formula & symmetry & functional & result \\
\hline
CuSi2V & C2 & r2SCAN & density 5.72 g/cm³; energy above competing phases 168 meV/atom; cohesive energy 4.66 eV/atom; states at Fermi level 0.44 per eV per atom \\
MoNaO6Si2 & P-1 & r2SCAN & volume 11 Å³ per atom \\